{"formula": "Si(110) with a single hydrogen atom chemisorbed on each first-layer silicon atom", "case": "etch step Cl2(g) → Cl (held as an anion, near the surface but with no covalent bond to it) + Cl (on the site's neighbour Si), with the surface's Si-Si parted, and Si-H formed (the first reaction of Cl2 near the Si-Si chain bond of (*Si)(*SiH)2SiH), periodic slab with a lateral area of 1.25 nm²", "xc": "HSE06-D3(BJ)//r2SCAN+rVV10", "remark": "not checked against measurements", "initial-state adsorption energy E_ad (negative for binding) [eV]": -0.19}
{"formula": "α-cristobalite SiO2(101) with a single-silanol surface concentration of 4.9 × 10¹⁴ cm⁻²", "case": "reaction Ge-O-H* + LaCp3 → Ge-O-La(C5H5)2* + CpH (next cycle's ligand exchange; following O-H* + GeCl4 → O-GeCl3* + HCl and then O-GeCl3* + H2O → O-GeCl2(OH)* + HCl and then O-GeCl2(OH)* + H2O → O-GeCl(OH)2* + HCl and then O-GeCl(OH)2* + H2O → O-Ge(OH)3* + HCl; the grafted Ge is bonded to one O of the surface), periodic cell with a 1.63 nm² cross section", "xc": "RPBE//r2SCAN+rVV10", "remark": "not checked against measurements", "reactant E_ad (negative for exothermic adsorption) [eV]": 0.09, "final-state energy with the by-product desorbed, referenced to the isolated reactants [eV]": 0.27, "reaction energy ΔE at the best site sampled, with reactants and products at infinite separation [eV]": -0.29, "net energy change for adsorption plus surface reaction, starting from separated reactants and excluding product desorption [eV]": 0.13, "ΔE for desorption of the volatile product [eV]": 0.15}
{"formula": "Ge(111), with one Br on each top Ge atom", "case": "etch step (*Ge)3GeBr + H2O(g) → (*Ge)3Ge(OH) + HBr(g) (H2O replacing Br), 1.25 nm² cell", "xc": "r2SCAN+rVV10", "remark": "not checked against measurements", "binding energy of the reactant on the surface before reaction (negative if bound) [eV]": -0.16, "energy change of reaction, separated reactants to products after desorption [eV]": 0.67, "energy change from the separated reactants to the products as adsorbed, desorption not included [eV]": 0.35, "desorption energy of the gaseous reaction product [eV]": 0.31}
{"formula": "Cl-treated α-Al2O3(0001) with 5.1 terminal Cl and 5.1 μ-OH per nm²", "case": "reaction O-H* + ZnEt2 → O-ZnEt* + C2H6 (first ligand exchange), 1.37 nm² slab cell", "xc": "r2SCAN+rVV10", "remark": "not checked against measurements", "pre-reaction adsorption energy, negative when bound [eV]": -0.39, "energy change on going from the separated reactants to the separated products [eV]": -1.45, "overall reaction energy at the best site found, separated reactants to separated products [eV]": -1.80, "E_rxn with the gaseous product still adsorbed, relative to the separated reactants [eV]": -1.63, "energy cost of desorbing the gaseous product from the surface [eV]": 0.18}
{"formula": "amorphous Si3N4 with 4.3 NH2 and 4.3 NH per nm²", "case": "etch step (*N)SiF3 + HF(g) → *NH + SiF4(g) (HF breaking the last Si-N back bond, with a neighbouring group of the surface as the proton's relay; once the site has reacted with 2 HF), at the Si that starts bonded to F at 1.57, F at 1.58, F at 1.59 and N at 1.68 Å, whose 1.68 Å bond breaks, 1.16 nm² cell", "xc": "HSE06-D3(BJ)//r2SCAN+rVV10", "remark": "not checked against measurements; one patch of a glass that a learned potential made; one site of one small amorphous model; the reference surface relaxed to a lower form; the surface is metastable, as it has a lower form", "initial-state adsorption energy E_ad (negative for binding) [eV]": -0.76, "energy of the separated products relative to the separated reactants for the best site found [eV]": -0.67}